K2SnSi6O15 (P-1)
functional: r²SCAN shifted to the HSE06 gap
refractive index in the long-wavelength limit: 1.56
high-frequency dielectric constant: 2.43
refractive index at 589 nm: 1.57
double refraction at long wavelengths: 0.009
birefringence at 589 nm: 0.009
Abbe number Vd: 77

Eu(SO4)(OH) (P21/c)
functional: r²SCAN shifted to the HSE06 gap
refractive index in the long-wavelength limit: 1.80
high-frequency dielectric constant: 3.23
refractive index at 589 nm: 1.87
double refraction at long wavelengths: 0.036
birefringence at 589 nm: 0.048
Abbe number Vd: 9.9

BaAgScTe3 (P21/m)
functional: r²SCAN+rVV10 shifted to the HSE06 gap
refractive index in the long-wavelength limit: 2.93
high-frequency dielectric constant: 8.59
refractive index at 589 nm: 3.55
double refraction at long wavelengths: 0.139
birefringence at 589 nm: 0.507
photon energy at which the direct absorption coefficient reaches 1 μm⁻¹: 1.39 eV

NaPrCr2O8 (I-4m2)
functional: r²SCAN shifted to the HSE06 gap
refractive index in the long-wavelength limit: 2.05
high-frequency dielectric constant: 4.19
refractive index at 589 nm: 2.13
double refraction at long wavelengths: 0.119
birefringence at 589 nm: 0.130
Abbe number Vd: 17

Ba2AlTiTe5 (Cmc21)
functional: r²SCAN+rVV10 shifted to the HSE06 gap
refractive index in the long-wavelength limit: 2.67
high-frequency dielectric constant: 7.14
refractive index at 589 nm: 2.89
double refraction at long wavelengths: 0.116
birefringence at 589 nm: 0.178
photon energy at which the direct absorption coefficient reaches 1 μm⁻¹: 1.72 eV

NaSrCeF6 (P3)
functional: r²SCAN+U shifted to the HSE06 gap
refractive index in the long-wavelength limit: 1.49
high-frequency dielectric constant: 2.21
refractive index at 589 nm: 1.49
double refraction at long wavelengths: 0.009
birefringence at 589 nm: 0.010
Abbe number Vd: 110

KWCl6 (C2/c)
functional: r²SCAN+U+rVV10 shifted to the HSE06 gap
refractive index in the long-wavelength limit: 2.05
high-frequency dielectric constant: 4.21
refractive index at 589 nm: 2.32
double refraction at long wavelengths: 0.134
birefringence at 589 nm: 0.262
photon energy at which the direct absorption coefficient reaches 1 μm⁻¹: 2.22 eV

V(NH3)3F3 (P21/c)
functional: r²SCAN+U+rVV10 shifted to the HSE06 gap
refractive index in the long-wavelength limit: 1.52
high-frequency dielectric constant: 2.30
refractive index at 589 nm: 1.53
double refraction at long wavelengths: 0.018
birefringence at 589 nm: 0.018
Abbe number Vd: 66

CsCaNpCl6 (P-31c)
functional: r²SCAN+rVV10 shifted to the HSE06 gap
refractive index in the long-wavelength limit: 1.59
high-frequency dielectric constant: 2.54
refractive index at 589 nm: 1.61
double refraction at long wavelengths: 0.023
birefringence at 589 nm: 0.026
Abbe number Vd: 45

CoSeO4·5H2O (P-1)
functional: r²SCAN+U+rVV10 shifted to the HSE06 gap
refractive index in the long-wavelength limit: 1.60
high-frequency dielectric constant: 2.56
refractive index at 589 nm: 1.62
double refraction at long wavelengths: 0.017
birefringence at 589 nm: 0.018
Abbe number Vd: 54

MgAs2Se4 (C2/m)
functional: r²SCAN shifted to the HSE06 gap
refractive index in the long-wavelength limit: 3.93
high-frequency dielectric constant: 15.4
refractive index at 589 nm: 5.19
double refraction at long wavelengths: 0.484
birefringence at 589 nm: 1.656
photon energy at which the direct absorption coefficient reaches 1 μm⁻¹: 1.51 eV

C9H20N2O4 (P21)
functional: r²SCAN+rVV10 shifted to the HSE06 gap
refractive index in the long-wavelength limit: 1.57
high-frequency dielectric constant: 2.47
refractive index at 589 nm: 1.58
double refraction at long wavelengths: 0.043
birefringence at 589 nm: 0.045
Abbe number Vd: 67